First-principles data

BaIn2P2 (C2/m) by DFT (PBEsol) -> bulk elastic modulus 53 GPa
Sc$_{3}$S$_{4}$ (Cmmm, orthorhombic), P$_{\mathrm{S}}$ (4-fold site), x_P = 6.25% by LAK -> electronic DOS in a window of about ±0.4 eV centered on the Fermi energy 0.240 states/eV per atom
Al$_{4}$Ga$_{3}$AuBa$_{2}$ (P$\bar{4}$m2, tetragonal), Al$_{\mathrm{Ga}}^{×}$ (5-fold site), 30-atom host supercell by r2SCAN meta-GGA -> average outward relaxation of the first-neighbor shell around the defect 0.034 Å, largest atomic shift in the host crystal 0.038 Å
VFe8Pd3 (Pmmm) by r2SCAN meta-GGA (remark: doubtful) -> magnetic moment 1.75 μB/atom
Sc$_{8}$Si$_{3}$Te$_{4}$Se (R$\bar{3}$m, rhombohedral), Te$_{\mathrm{Si}}^{×}$, 32-atom host supercell by DFT (PBEsol) -> electronic DOS in a window of about ±0.4 eV centered on the Fermi energy 0.404 states/eV per atom
TiPtS4 (I41md) by SevenNet-0 (machine-learned potential) -> largest normal-mode wavenumber at the simulation cell's Brillouin-zone center 421.8 cm⁻¹
SnPb$_{4}$S$_{5}$ (1 1 0) (I4/m, tetragonal), d$_{slab}$ = 13.1 Å by r2SCAN meta-GGA -> surface energy per unit area 0.26 J m⁻²
TiHf$_{4}$CN$_{4}$ (I4/m, tetragonal), C$_{\mathrm{i}}^{×}$, 30-atom cell, chemical potentials of the pure elements by r²SCAN+SOC (remark: doubtful: it includes the strain energy of another functional's geometry) -> defect formation energy 3.90 eV
SnSb$_{2}$Te$_{4}$ (R$\bar{3}$m, rhombohedral), Ag$_{\mathrm{Sb}}$, 1-in-8 replacement by DFT-LDA -> theoretical largest spacing between adjacent energy levels near the Fermi level 0.230 eV, theoretical HOMO-LUMO gap 0.000 eV
monoclinic Pb2Zn2KRb3 (Pm) by r2SCAN meta-GGA -> theoretical electronic band gap 0.51 eV
LiNaH$_{2}$S$_{2}$ (C2, monoclinic), Li$_{\mathrm{Na}}^{×}$, 24-atom host supercell by HSE06 hybrid DFT -> theoretical largest spacing between adjacent energy levels near the Fermi level 4.526 eV, theoretical HOMO-LUMO gap 4.526 eV
VWS3Se (P3m1), P incorporated on the S sublattice (site 1 of 6), 1 in 18 by PBEsol+DMFT -> maximum PM-phase persistent d-shell moment 0.548 μ_B, largest instantaneous d-shell moment m$_{inst}$ 1.855 μ_B
antiferroelectric lead zirconium oxide, S$_{\mathrm{O}}$ (site 5 of 5), 1-in-24 replacement by HSE06 hybrid DFT -> lattice constant a 6.069 Å, lattice constant b 11.99 Å, unit cell dimension c 8.201 Å, average distance from the dopant site to its 3 nearest neighbors 2.653 Å, volumetric strain based on volume per atom 4.006 %
Al$_{6}$Fe (Cmcm, orthorhombic), Ga$_{\mathrm{Al}}$ (site 2 of 3), 1-in-24 replacement by HSE06 hybrid DFT -> electronic DOS in a window of about ±0.4 eV centered on the Fermi energy 0.250 states/eV per atom
Hf5Ru4Co (P4/mmm), (101) surface, 12.5 Å film by r²SCAN+rVV10 -> electron work function 3.69 eV
SnCuZr (0 1 0) (Pnma, orthorhombic), d$_{slab}$ = 8.6 Å by HSE06 hybrid DFT -> electronic DOS in a window of about ±0.2 eV centered on the Fermi energy 0.378 states/eV per atom
Zn$_{4}$PdPt$_{2}$ (I4/mmm, tetragonal) by r²SCAN+SOC -> electronic DOS in a window of about ±0.4 eV centered on the Fermi energy 0.268 states/eV per atom
Ga$_{3}$AlBa$_{2}$Se$_{8}$ (Pm, monoclinic) by AM05 (remark: doubtful: it includes the strain energy of another functional's geometry) -> enthalpy of formation -1.21 eV/atom
Al$_{2}$Ag$_{2}$La (Cmme, orthorhombic), Au$_{\mathrm{Ag}}$ (4-fold site), 1-in-12 replacement by r²SCAN+SOC (remark: doubtful: it includes the strain energy of another functional's geometry) -> substitution energy -1.10 eV
MgLaAg2 (P63/mmc) by HSE06 hybrid DFT (remark: doubtful: it includes the strain energy of another functional's geometry) -> enthalpy of formation -0.30 eV/atom
Ni$_{5}$Cr$_{3}$ (Cmmm, orthorhombic), V$_{\mathrm{Cr}}^{×}$ (next to 4 Cr and 8 Ni), in the nickel-rich limit, using a cell of 32 atoms by DFT (PBEsol) (remark: doubtful) -> defect formation energy 2.01 eV
Be2HgZnSe4 (Cm) by r2SCAN meta-GGA -> enthalpy of formation -0.66 eV/atom
Rh$_{5}$Mo$_{3}$ (Amm2, orthorhombic), Ta$_{\mathrm{Mo}}$ (site 3 of 3), 1-in-12 replacement by HSE06 hybrid DFT -> substitution energy -1.17 eV
K2OsO2F4 (C2/m) by DFT-LDA -> atomic volume 13.3 Å³ per atom